Compound; Symmetry; Case; Functional; Remark; Result
Mn7P6O24; No. 2; temperature: 300; Boltzmann equation in PET-OMat, on a structure that the potential relaxed and DFT didn't; without scattering by spins; "average lattice thermal conductivity at 300 K from the Boltzmann transport equation with a machine-learned potential 1.11 W m⁻¹ K⁻¹; lattice contribution to the thermal conductivity at 300 K, maximum over all directions (Boltzmann transport, machine-learnt potential) 1.59 W m⁻¹ K⁻¹; κ_L along the lowest-κ direction at 300 K (MLIP, BTE) 0.69 W m⁻¹ K⁻¹; max-to-min anisotropy ratio of the phonon thermal conductivity at 300 K from BTE calculations with a machine-learned force field 2.29; mean lattice contribution to the thermal conductivity at 300 K with all elements monoisotopic (Boltzmann equation, machine-learnt potential) 1.11 W m⁻¹ K⁻¹; 300 K lattice thermal conductivity (LTC) along a from the Peierls–Boltzmann equation using a machine-learned potential 1.58 W m⁻¹ K⁻¹"
Ba2OTe; P4/nmm; -; PBEsol, with HSE06's band energies; not converged; hole mobility μ_h along the tetragonal, trigonal or hexagonal c axis 8 cm2/V·s